First-principles data

crystal; space group; system; method; remark; result
GaHgLiF6; P-31c; -; hybrid DFT (HSE06); -; "calculated direct band gap 4.77 eV; calculated band-gap energy (incl. SOC) 4.65 eV"
In2Ti2HfC2; R-3m; -; a learned potential, on slabs that it relaxed and DFT didn't; -; "mean surface energy γ of the equilibrium morphology (slabs relaxed by ML force field, not by DFT) 1.30 J/m^2; surface area share of the dominant form in the equilibrium morphology (slabs relaxed by ML potential, not DFT) 52 %; Wulff shape flatness (MLIP-relaxed slabs, no DFT relaxation) 1.98; elongation of the equilibrium crystal shape from slabs relaxed with a machine-learned potential rather than DFT 1; sphericity Ψ of the Wulff construction from slabs optimized with a machine-learned interatomic potential and not with DFT 0.80"
Ba2Sc2O5; Pc; -; DFT (r2SCAN); -; "volumetric mass density 5.09 g/cm3; formation energy with respect to competing phases 47 meV per atom; cohesive energy per atom 6.32 eV atom⁻¹"
TiSO6H2; P-1; gap: G0W0; G0W0@r2SCAN; -; minimum vertical gap from one-shot GW before the excitonic correction 5.89 eV
ordered Ni2Ge0.5Si0.5; Pnma; (210) slab, nonmagnetic calculation; DFT (r2SCAN); -; vacuum work function 4.90 eV
Al4Ca; I4/mmm; -; DFT (r2SCAN); -; ΔE_f -0.22 eV atom⁻¹
Os3Mo2Si; P63/mmc; -; DFT-LDA; -; "volumetric mass density 15.31 g/cm3; formation energy with respect to competing phases 297 meV per atom; density of states at the Fermi level 1.02 per eV per atom"
Bi3PtSr5; P63/mcm; -; r2SCAN+rVV10; the magnetic order is undecided; total magnetic moment per atom 0.03 Bohr magnetons per atom
SnAlCuLiRbS5; P2221; -; hybrid DFT (HSE06); -; calculated bandgap 2.47 eV
FeZn2; P4/mmm; -; DFT (r2SCAN); the magnetic order is undecided; total magnetic moment per atom 0.69 Bohr magnetons per atom
Nb3Cs2Se6; P63/mcm; -; DFT (r2SCAN); -; cell volume per atom 27.0 Å3/atom
Ta2SrCs2O7; I4/mmm; (001) slab; r2SCAN+rVV10; -; E_vac − E_VBM 3.12 eV
Al4Ga2As6H; P1; -; r2SCAN+rVV10; -; cell volume per atom 21.4 Å3/atom
Al3Ga3Cu2TeS9; P1; -; the study of doping limits (r2SCAN, against HSE06's band edges); -; "n-type Fermi-level pinning position below the conduction band edge 0.90 eV; p-type pinning energy relative to the VBM 1.14 eV; lesser of the p-type doping limit above E_V and the n-type doping limit below E_C 0.90 eV"
cubic double perovskite strontium aluminum niobate; -; (210) slab; DFT (r2SCAN); -; specific surface energy 1.50 J/m^2
SrMn15TeS15; Cm; -; hybrid DFT (HSE06); -; calculated bandgap 2.66 eV